First-principles data

1. TaWS$_2$Se$_2$ (space group P$\bar{6}$m2, no. 187), N incorporated on the S sublattice, 1 in 8: PBE+D3(BJ) density of states N(E) averaged over approximately E$_F$ ± 0.4 eV 0.425 states/eV per atom
2. MgAl7P8 (space group Fmm2), close pair: GGA-PBEsol shortest Mg···Mg pair distance d$_{min}$ 3.785 Å
3. NaSbSSe (space group R3m): r²SCAN (remark: doubtful) harmonic mean of the directional hole effective masses 0.698 m₀
4. CdS (space group I$\bar{4}$m2, no. 119), neutral O interstitial defect, under +2% of biaxial strain in the (001) plane, 32-atom cell, Cd-rich: SCAN (remark: doubtful: it includes the strain energy of another functional's geometry) formation energy E$_f$ -0.09 eV
5. (100) tetragonal double perovskite Sr$_2$GaSbO$_6$ surface, 11.0 Å film: r2SCAN+D3(BJ) ionization potential 6.25 eV
6. (001) α-PbO2-type TiO$_2$ surface, 7.3 Å film: rigid-ion Morse (force field) specific surface energy 1.72 J m⁻²; vs measured: TiO2 (rutile, P42/mnm): mean surface energy 2.2 J/m² (surface enthalpy)
7. (010) SnSiO$_4$ surface (space group P2$_1$2$_1$2, no. 18), 9.8 Å film: GGA-PBEsol E$_{vac}$ − E$_{CBM}$ 5.25 eV
8. TaMoN2 (space group P-3m1): r²SCAN ΔH$_f$ -0.80 eV per atom
9. rock-salt ZrN (space group Fm-3m), (001) surface, 6.8 Å film: WC density of states N(E) averaged over approximately E$_F$ ± 0.2 eV 0.296 states/eV per atom
10. ScAlN2 (space group P-6m2), (11-20) surface, 7.0 Å film: GGA-PBE E$_{vac}$ − E$_{CBM}$ 2.26 eV
11. TiIr$_3$O$_8$ (space group P2/m, no. 10), neutral vacant Ir site (site 1 of 2), 24-atom cell, from the pure elements: GGA-PBE (remark: doubtful) formation energy E$_f$ 2.70 eV
12. Zr$_2$CN (space group P4/mmm, no. 123), neutral vacant Zr site (next to 5 C and 1 N), 48-atom cell, from the pure elements: PET-MAD-S 1.6 (machine-learned potential) formation energy E$_f$ 7.27 eV
13. HfZrS2Te2, sheet: GGA-PBE WF 5.04 eV
14. Li2ZnGe (space group F-43m), (110) surface, 4.3 Å film: GGA-PBE WF 3.13 eV
15. (110) diamond-cubic Ge surface, 6.0 Å film, hydrogen-capped: GGA-PBEsol γ (relative to bulk and molecular H$_2$) 0.366 J m⁻²
16. Cd5S3SeTe (space group R3m): Stillinger-Weber (force field) atomic volume 27.0 Å^3/atom